Simulation summary

ordered Mg0.25Zn0.75O in #8 by a calculation of effective masses (r²SCAN on HSE06's structure, without spin-orbit coupling) => splitting between the top two valence bands at the VBM 0.02 eV
ScNb3C4 in #221 by r2SCAN => average volume per atom 11.4 Å³/atom
MgBe2Te3 in #36 by r²SCAN+rVV10 => average volume per atom 25.8 Å³/atom
Sr4CdTl3 in #139 by r²SCAN+rVV10 => largest local moment 0.17 Bohr magnetons, saturation magnetic polarisation Js 0.00 T, spin polarization ratio at the Fermi energy (absolute value) 0.00 %, energy by which FM order is favored over the best competing order -6 meV per magnetic atom
Hf2Zn in #139, (103) surface by r²SCAN+rVV10 => surface energy σ 2.14 J/m2
SrSn3S4 in #166 by HSE06 => calculated band-gap energy 0.55 eV
thortveitite-type scandium disilicate by r2SCAN => ε∞ (r2SCAN) 3.33
LiPbP3O9 in P-1, (01-1) surface by r²SCAN+rVV10 => surface energy σ 0.44 J/m2
KNa2AgO2 in #58, wavelength: 248, thickness: 2000, diameter: 50, bias: 3, gap: HSE06, bands: semilocal by HSE06, with r²SCAN's spin-orbit correction => calculated photodiode band gap 3.15 eV
ScIn3O6 in #146 by r²SCAN+rVV10, without spin-orbit coupling, over all directions => average electron effective mass 0.30 m0
Ni2Si in I4/mmm by r2SCAN => shear modulus 57 GPa, Young's modulus 156 GPa [measured: Ni2Si (Pnma): Young's modulus = 160.88 GPa]
BiScTe3 in #10 by r²SCAN+rVV10 => formation energy per atom -0.81 eV/atom
Pb2Ga2S5 in Pna21 by Boltzmann equation in r²SCAN => proportion of κL due to wave-like phonon tunnelling at room temperature (Boltzmann equation, r2SCAN) 18.04 %, r2SCAN anisotropy ratio (max/min) of the lattice thermal conductivity κL at room temperature 1.45, κ_lat along the lowest-conductivity axis (T = 300 K, r²SCAN) 0.74 W m⁻¹ K⁻¹, mean relative phonon linewidth at room temperature (r2SCAN) 2.9 %, r2SCAN BTE lattice thermal conductivity at room temperature, averaged over x, y and z 0.93 W m⁻¹ K⁻¹
Sc4CoNi2 in #139 by revTPSS (remark: the magnetic order is undecided) => largest local moment 0.63 Bohr magnetons, saturation magnetic polarisation Js 0.03 T, spin polarization ratio at the Fermi energy (absolute value) 4 %, energy by which FM order is favored over the best competing order 0.0 meV per magnetic atom
Rh2In5 in #194 by rev-vdW-DF2 => formation energy per atom -0.24 eV/atom
Tb2Co2In in #65 by r²SCAN+DMFT at 600 K with a fixed double counting (remark: 4f levels left out) => T_vis of a 10 nm metal film from DMFT 25 %, energy gap of the paramagnetic phase in the DMFT optical-response calculation 0.0 eV, DMFT optical spectral weight below 0.5 eV relative to band theory 104 %, absorption coefficient at a wavelength of 5000 nm from dynamical mean-field theory 28.9 per μm, DMFT-calculated reflectivity R at λ = 5000 nm 85 %, solar absorptance αs of a planar surface (DMFT) 39.5 %